crystal, space group, functional, computed band gap [eV], experimental value
CaFe2O4-type CaCo2O4, -, HSE06 hybrid DFT, 3.5, -
Al2 Hg1 Mg4 Te8, "I-4m2, #119", QSGW, 2.5, -
Al5 O9 W1, "P-3, #147", HSE06 hybrid DFT, 1.1, -
B4C, P21/m, DD-r2SCANH, 4.0, "B4C (icosahedral, R-3m): band gap 2.0 eV"